With r2SCAN meta-GGA, we obtain for Gd<sub>2</sub>NpN<sub>4</sub> (space group Pbam, orthorhombic) a nearest-neighbour bond length d(Np–N) of 2.03 angstrom and a nearest-neighbour bond length d(Gd–N) of 2.36 angstrom. With r2SCAN meta-GGA, we obtain for Fe4Ni15Ru (space group P4/mmm) a nearest-neighbour bond length d(Fe–Ni) of 2.48 angstrom, a Ni–Ni nearest-neighbor distance of 2.48 angstrom and a nearest-neighbour bond length d(Ni–Ru) of 2.50 angstrom. Calculations on CsCuZrS<sub>3</sub> (space group Cmcm, orthorhombic) with r2SCAN meta-GGA yield a nearest-neighbour bond length d(Cu–S) of 2.28 angstrom, a nearest-neighbour bond length d(Zr–S) of 2.60 angstrom and a nearest-neighbour bond length d(Cs–S) of 3.48 angstrom. Calculations on Pb5CuBr12 (space group C2/m) with r²SCAN+U+rVV10 yield a nearest-neighbour bond length d(Cu–Br) of 2.49 angstrom and a nearest-neighbour bond length d(Pb–Br) of 2.93 angstrom. Calculations on MgNi<sub>6</sub>As<sub>3</sub>P (space group P-6m2, hexagonal) with r2SCAN meta-GGA yield a nearest-neighbour bond length d(Ni–As) of 2.30 angstrom, a nearest-neighbour bond length d(Ni–P) of 2.32 angstrom and a nearest-neighbour bond length d(Mg–As) of 2.78 angstrom. With r2SCAN meta-GGA, we obtain for Cs<sub>2</sub>CuF<sub>5</sub> (space group P4/mmm, tetragonal) a nearest-neighbour bond length d(Cu–F) of 1.88 angstrom and a nearest-neighbour bond length d(Cs–F) of 3.07 angstrom. With r2SCAN meta-GGA, we obtain for RbCa<sub>2</sub>IO<sub>6</sub> (space group Pnnm, orthorhombic) a nearest-neighbour bond length d(I–O) of 1.86 angstrom, a nearest-neighbour bond length d(Ca–O) of 2.35 angstrom and a nearest-neighbour bond length d(Rb–O) of 2.54 angstrom. Calculations on Rb<sub>2</sub>N<sub>2</sub>Se (space group C2/c, monoclinic) with r²SCAN+rVV10 yield a N–N nearest-neighbor distance of 1.10 angstrom, a nearest-neighbour bond length d(Rb–N) of 3.03 angstrom and a nearest-neighbour bond length d(Rb–Se) of 3.49 angstrom. Calculations on ScPt<sub>9</sub>Al<sub>2</sub> (space group P4/mmm, tetragonal) with r2SCAN meta-GGA yield a nearest-neighbour bond length d(Pt–Al) of 2.74 angstrom, a Pt–Pt nearest-neighbor distance of 2.74 angstrom and a nearest-neighbour bond length d(Sc–Pt) of 2.77 angstrom. Calculations on LiZr<sub>3</sub>Se<sub>6</sub> (space group P-3m1, trigonal) with r²SCAN+rVV10 yield a nearest-neighbour bond length d(Zr–Se) of 2.67 angstrom and a nearest-neighbour bond length d(Li–Se) of 2.72 angstrom. With r2SCAN meta-GGA, we obtain for Y3Pt12Ga (space group P4/mmm) a nearest-neighbour bond length d(Pt–Ga) of 2.73 angstrom, a Pt–Pt nearest-neighbor distance of 2.73 angstrom and a nearest-neighbour bond length d(Y–Pt) of 2.88 angstrom. With r²SCAN+U, we obtain for Mn<sub>3</sub>O(PO<sub>4</sub>)<sub>3</sub> (space group P2<sub>1</sub>/m, monoclinic) a nearest-neighbour bond length d(P–O) of 1.50 angstrom and a nearest-neighbour bond length d(Mn–O) of 1.85 angstrom.